Computed values

formula  space group  case  method  remark  result
single Zn adatom on F-terminated Si(111) (one F per surface Si atom)  -  -  transition-state theory on rev-vdW-DF2  the same calculation in r2SCAN+rVV10 missed its lab check on barriers; an idealized termination; the prefactor is assumed, and may be tenfold off; only a scale, as the barrier is under 3 kT  hopping rate per path in the easiest direction at 25 °C 4.2e+12 s⁻¹; hopping rate per path in the easiest direction at 100 °C 5.7e+12 s⁻¹; hopping rate per path in the easiest direction at 250 °C 8.7e+12 s⁻¹; hopping rate per path in the easiest direction at 400 °C 1.2e+13 s⁻¹
bare β-Si3N4(0001)  -  surface Si atom (bonded to 3 N, and to F of the adsorbate; 0.2 Å below the adsorbate-free surface's top heavy atom; Si-N 1.68 to 1.77 Å, Si-adsorbate F 1.57 Å; one of 3 alike) beside reacted octafluorocyclobutane (split into C4F5 (on N and Si) and 3 × F (on Si)), coverage 0.67 per nm²  r²SCAN on r²SCAN+rVV10 geometries  the surface is metastable, as it has a lower form; other products may be lower  ground-state q_Bader(Si) 3.13 e; Si Bader charge (core-hole state, incl. hole charge) 3.15 e; highest minus lowest initial-state Si 2p3/2 core-level shift (CLS) among like atoms 0.18 eV
an O vacancy with added F near the interface of Si4O5N2 on Si(001)  -  1.5 Å into the amorphous Si4O5N2 from interface 1  HISS  one site in one model; not checked against measurements  passivation energy relative to F2 molecules (negative if exothermic) with the Fermi level at Si midgap -3.86 eV; ΔE_rxn for passivation (HF in, 1/2 H2 out, E_F at Si midgap, neg. = exothermic) -0.82 eV
AlI3* dissociation to AlI2* and I* on the Al/Co-terminated CoAl(110) surface at a preadsorbed PF3 coverage of 3.3 nm⁻²  -  simulation cell of 0.91 nm² in the surface plane  optB88-vdW//rev-vdW-DF2  the same calculation in rev-vdW-DF2 missed its lab check on clean surfaces' barriers; the layer rearranges into a higher form than its reference, and a lower one may exist  energy of the activated complex relative to the reactant in the gas phase -1.83 eV; change in apparent activation energy relative to the clean surface, both measured from the gas phase 1.45 eV
Bi_Ta substitutional defect in amorphous Ni50Ta50  -  site average  r2SCAN meta-GGA  not checked against measurements; a learned potential made the glass; only 2 sites gave a value  substitutional formation energy referenced to bulk Bi and bulk Ta 1.56 eV
fluorinated α-Al2O3(0001), with 15.3 bridging F per nm²  -  recoil ejection of Al from the surface, kick along the outward normal to the Al atom, which has 6 Al-O bonds to the surface and lies 2.89 Å below the highest atom, 1.37 nm² cell at 0 K, one trajectory after a recoil of 16.96 eV, the departing fragment being the kicked atoms with any ligands that hung on them, less any that have broken away  r²SCAN molecular dynamics  -  elevation gain of the departing fragment at 4.99 fs 0.54 Å; elevation gain of the departing fragment at 10.42 fs 1.07 Å; elevation gain of the departing fragment at 15.25 fs 1.52 Å; elevation gain of the departing fragment at 21.46 fs 2.06 Å; elevation gain of the departing fragment at 28.59 fs 2.59 Å; elevation gain of the departing fragment at 36.37 fs 3.02 Å
α-quartz SiO2(0001), initially bare and closed by siloxane bridges, with 3.5 HF per nm² added  -  recoil ejection of SiF(OH) from the surface, surface-normal impulse toward the vacuum on all of SiF(OH), linked to the slab by 2 Si–O bonds, its Si located 2.08 Å below the uppermost atom, 1.44 nm² cell at 0 K  r²SCAN+rVV10 on r²SCAN geometries  not checked against measurements  E_removal (neutral SiF(OH) to infinite separation, unrelaxed) 11.34 eV
AlCl2* + CuCl* → AlCl3* + Cu* on Al/Cu-terminated θ-CuAl2(101)  -  -  harmonic transition-state theory on r²SCAN+rVV10//rev-vdW-DF2  the same calculation in rev-vdW-DF2 missed its lab check on barriers; only an estimate, as no saddle converged  log10 of the forward rate constant in s⁻¹ at 200 °C, per site at unit coverages 7.8; log10 of the forward rate constant in s⁻¹ at 300 °C, per site at unit coverages 8.7; log10 of the forward rate constant in s⁻¹ at 400 °C, per site at unit coverages 9.2; base-10 logarithm of the per-site reverse rate constant in s⁻¹ at 300 °C and unit coverages 7.1
a-InGaZnO (In:Ga:Zn = 5:1:3)  -  In atom (bonded to 6 O; to 5 O without the defect; 3.19 Å from the defect) at an O vacancy holding one H (charge -1; as H on metal; the missing O was bonded to 2 In and 2 Zn; nearest metals In at 1.6 Å, In at 2.0 Å, Zn at 2.1 Å, Zn at 3.2 Å and Zn at 3.5 Å)  HSE06 on r²SCAN geometries  such values missed their lab check, which had only other elements; a learned potential made the glass; metals trap two of the electrons, and in HSE06 such forms are almost never as stable as charge +1  ¹¹⁵In C_Q -224 MHz
amorphous oxide of In and Ga in the atomic ratio 1:2  -  O atom (bonded to 1 In and 2 Ga; 2.82 Å from the defect) at interstitial H (charge -1; as a hydroxyl; nearest metals Ga at 2.5 Å, Ga at 2.5 Å, Ga at 2.5 Å, Ga at 2.6 Å and In at 2.8 Å)  r2SCAN meta-GGA  such values missed their lab check; a learned potential made the glass; metals trap two of the electrons, and in HSE06 such forms are almost never as stable as charge +1; includes a lasting rearrangement of the glass  oxygen-17 quadrupolar coupling C_Q 2.71 MHz; asymmetry parameter of the nuclear quadrupole interaction 0.28
HF attack on the Hf-O bond of the cluster Hf(OH)3-OZr(OH)3 representing doped or mixed HfO2, aqueous phase  -  explicit solvation by 3 extra H2O, etchant conc. 1 M, alternate mechanism to the lowest found, via initial addition of the new ligand to the metal  PBE0-D3(BJ)/SMD//B3LYP-D4  this method missed its lab check; the metal has fewer neighbors than in many solids, so may react far more easily than its film; the metal may hold too few waters; ωB97M-V's barriers on metals are below measured ones; forms with a further bridge, which can be much lower, were left out  Gibbs free energy barrier at 25 °C (largest rise from the reactants or any preceding minimum) 44.6 kJ/mol
a free-standing (110) film of 10 cation layers cut from rock salt (Fm-3m) GaN  -  2×2 cell, with 3 H2O taken up on each face per 50 Å² cell  r²SCAN+rVV10  the same calculation in HSE06 missed its lab check; the film's outer layers changed phase; sensitive to the arrangement of H; the k-mesh can miss a band edge  depth of the bulk valence band maximum below the average of the two surface vacuum levels 3.83 eV
a-InGaZnO (In:Ga:Zn = 2:3:1)  -  Ga atom (neighbours O at 1.87, 1.88, 1.94 and 2.08 Å; H at 1.71 Å; nearest metal Zn at 2.90 Å; 1.71 Å from the defect) at an O vacancy holding one H (charge -1; as H on metal; the missing O was bonded to 1 In and 2 Ga; nearest metals In at 1.8 Å, Ga at 1.8 Å, Ga at 2.4 Å, Zn at 2.8 Å and In at 2.9 Å)  LAK on r²SCAN geometries  such values missed their lab check; a learned potential made the glass; metals trap two of the electrons, and in HSE06 such forms are almost never as stable as charge +1  ⁷¹Ga C_Q 32.1 MHz; asymmetry parameter of the nuclear quadrupole interaction 0.19
Pt(MeCp)Me3 adsorbed on chlorinated rutile TiO2(110), with 2.6 terminal Cl and 2.6 bridging Cl per nm²  -  adsorbed without dissociation, 0.87/nm²  HSE06-D3//r²SCAN+rVV10  not checked against measurements; depends on the slab's thickness  ΔE_ads (negative means binding) -1.20 eV
a-InGaZnO (In:Ga:Zn = 1:3:6)  -  Ga atom (bonded to 4 O; 3.61 Å from the defect) at an O vacancy with one H 3.7 Å away (charge -1; as H on metal; the missing O was bonded to 1 Ga and 3 Zn; the metals nearest to the vacant site are Ga at 1.3 Å, Ga at 1.7 Å, Zn at 2.3 Å, Zn at 3.3 Å and Zn at 3.4 Å)  r2SCAN meta-GGA  such values missed their lab check; a learned potential made the glass; metals trap two of the electrons, and in HSE06 such forms are almost never as stable as charge +1  ⁷¹Ga C_Q 12.5 MHz; asymmetry parameter of the nuclear quadrupole interaction 0.62
amorphous Ga-Zn oxide (Ga:Zn = 1:5)  -  O atom (bonded to 1 Ga and 2 Zn; 2.87 Å from the defect) at an O vacancy (charge +2; the missing O was bonded to 2 Ga and 1 Zn; nearest metals Ga at 2.1 Å, Zn at 2.6 Å, Zn at 3.0 Å, Ga at 3.3 Å and Zn at 3.4 Å)  LAK on r²SCAN geometries  such values missed their lab check; a learned potential made the glass  oxygen-17 quadrupolar coupling C_Q 5.38 MHz
reaction of surface-bound Si3H8 with one fluorine adatom to yield SiH3SiH2SiH2 and HF, both adsorbed, on the Si-terminated (210) face of HfSi (b axis shortest, a axis longest)  -  -  RPBE//rev-vdW-DF2  not checked against measurements; an adsorbate has partly split  reaction energy at infinite separation of the adsorbed species 1.02 eV
monoclinic HfO2  P21/c  S on O's site next to Ta on Hf's site, in its lowest form at each charge  HSE06 hybrid DFT  the supercell may bias an open shell's anisotropy; not checked against measurements  change in defect formation energy at -1.5% volumetric strain under hydrostatic deformation, charge state 0 43 meV; change in defect formation energy at +1.5% volumetric strain under hydrostatic deformation, charge state 0 -69 meV; change in defect formation energy at -2% biaxial strain in the (001) plane for charge state 0 510 meV; change in defect formation energy at +2% biaxial strain in the (001) plane for charge state 0 -481 meV; change in defect formation energy at -1% strain under uniaxial stress along [100], charge state 0 14 meV; change in defect formation energy at +1% strain under uniaxial stress along [100], charge state 0 -23 meV
isolated Co adatom at the A-type step (square microfacet) of Re(0001)  -  -  r²SCAN+rVV10  functionals disagree on its spin  nearest-neighbour distance to Re at the foot of the step 2.47 Å; Bader partial charge at the base of the step 0.03 e; absolute Hirshfeld spin moment at the foot of the step 1.88 μ_B
interstitial H near the interface of SiO2 on Si(001) (model 3)  -  1.3 Å into the amorphous SiO2 from interface 1, bonded to 1 Si at charge +1, bonded to 1 Si at charge -1  HSE06 hybrid DFT  one site in one model; one charge is only metastable; its rebonding leaves an atom further out short of a bond; this method missed its lab check  +1/-1 CTL with respect to the VBM of Si 1.29 eV; energy from the +1/-1 defect level up to the conduction band minimum of silicon -0.17 eV; thermodynamic charge-state transition energy (+1/-1) measured from the valence band top of amorphous SiO2 4.80 eV; E_CBM(a-SiO2) − ε(+1/-1) 2.67 eV
trinickel silicide  Pm-3m  interstitial chromium (Cr_i) diffusion  r2SCAN meta-GGA  -  Bader atomic charge of chromium in the transition-state configuration 0.45 e; m_Cr at the TS 1.76 μ_B; V_rel (saddle point) 22.4 Å³; closest Cr-Ni contact in the saddle-point configuration 2.09 Å; closest Cr-Si contact in the saddle-point configuration 2.25 Å
initially bare α-MoO3(010), after adsorbing 5.4 HF per nm²  -  1.29 nm² cell  rev-vdW-DF2//r²SCAN+rVV10  a rebuilt layer, which a real surface needn't reach; the slab may be too thin  shift of the vacuum level from the unmodified surface, relative to the potential deep in the slab -0.86 eV
bare W(110) surface  -  C atom (in CH3; bonded to 3 H, and to 3 W of the surface; one of 2 alike) of the adsorbed product of the step AlMe2* → AlMe* + Me* (earlier: AlMe3 monomer dissociates at its bond to Me), adsorbate coverage of 0.88 per nm²  PBEsol ΔSCF on r²SCAN+rVV10 geometries  its lab check passed, but had no case like this; the product may have lower forms  C 1s core-level binding energy (CLBE, Fermi-level reference, aligned to one measured peak) 284.56 eV
diffusion of the Al self-interstitial along the coincidence interface of Al3Sc(111) with N-terminated wurtzite AlN(000-1)  -  surface cell ratio 4:13, misorientation 13.9°, ε1 = 3.2% and ε2 = 3.2% in AlN  RPBE  the same calculation in r2SCAN missed its lab check; an idealized interface  energy of the defect at the boundary minus that of the same defect in bulk Al3Sc -2.67 eV